Computed values

| formula | space group | case | theory | remark | result |
|---|---|---|---|---|---|
| zinc-blende AlSb | - | C interstitial | HSE | - | d_min(C–Al), q = +1 1.95 Å; d_min(C–Al), q = 0 1.93 Å; d_min(C–Al), q = -1 1.95 Å; d_min(C–Al), q = -2 1.91 Å |
| Al2MgO4 spinel | - | C-for-O substitution | DD-RSH-CAM | this charge state isn't settled | d_min(C–Al), q = 0 2.03 Å; displacement of C from the lattice site in charge state 0 0.11 Å; d_min(C–Al), q = -1 1.95 Å; displacement of C from the lattice site in charge state -1 0.06 Å; d_min(C–Al), q = -2 1.90 Å; displacement of C from the lattice site in charge state -2 0.10 Å |
| GaAl7N8 | Cm | C on N's site, an ordered alloy, on the 2a site with 3 Al + 1 Ga neighbours at a mean 1.91 Å | r²SCAN | this charge state isn't settled | d_min(C–Al), q = 0 1.94 Å; displacement of C from the lattice site in charge state 0 0.05 Å |
| Al7N8Sc | Cm | C-for-N substitution, ordered alloy, Wyckoff position 4b coordinated by 3 Al and 1 Sc atoms at 1.91 Å on average | DD-RSH-CAM | - | d_min(C–Al), q = 0 1.95 Å; displacement of C from the lattice site in charge state 0 0.08 Å |
| CuAu-ordered AlAs2Ga | P-4m2 | C-for-As substitution, ordered alloy | DD-RSH-CAM | - | d_min(C–Al), q = -1 2.01 Å; displacement of C from the lattice site in charge state -1 0.04 Å |
| Al3N4Y | Cm | C-for-N substitution, ordered alloy, 2a site coordinated by 2 Al and 2 Y at an average distance of 1.99 Å | r²SCAN | this charge state isn't settled | d_min(C–Al), q = -1 1.89 Å; displacement of C from the lattice site in charge state -1 0.13 Å |